First-principles data

Calculations on substitutional boron on the silicon site neighboring substitutional nitrogen on the oxygen site in quartz (silicon(IV) oxide) (P3_221) (charge +1, spin 1/2, about C1 symmetry, nucleus: O with 1 B at 1.32 Å and 1 Si at 1.65 Å, 2.4 Å from the atom with the most spin) with r2SCAN on HSE06 geometries (remark: in a test radical the isotropic part was over 25% off the all-electron value) yield a ¹⁷O hyperfine coupling (Axx + Ayy + Azz)/3 of -9.84 MHz and an anisotropic part b of the ¹⁷O hyperfine interaction (A∥ = a_iso + 2b) of -2.27 MHz.

Calculations on cobalt at an interstitial site in monoclinic hafnium(IV) oxide (charge +3, spin 1, about Ci symmetry, nucleus: O with 1 Co at 1.82 Å and 3 Hf at 2.18 to 2.24 Å, 1.82 Å from the atom with the most spin, mean of 2 alike) with r2SCAN on HSE06 geometries (remark: in a test radical the isotropic part was over 25% off the all-electron value) yield a ¹⁷O hyperfine coupling (Axx + Ayy + Azz)/3 of -4.77 MHz and an anisotropic part b of the ¹⁷O hyperfine interaction (A∥ = a_iso + 2b) of -5.07 MHz.

With DD-PBE0 on HSE06 geometries, we obtain for substitutional arsenic on the oxygen site in sapphire (aluminum(III) oxide) (charge 0, spin 1/2, about C2 symmetry, nucleus: O with 4 Al at 1.86 to 2.05 Å, 2.74 Å from the atom with the most spin, mean of 2 alike) a ¹⁷O hyperfine coupling (Axx + Ayy + Azz)/3 of -12.6 MHz, an anisotropic part b of the ¹⁷O hyperfine interaction (A∥ = a_iso + 2b) of -4.35 MHz, a quadrupolar coupling constant χ of oxygen-17 of 3.54 MHz and a local spin population from Voronoi analysis of 0.029 electrons.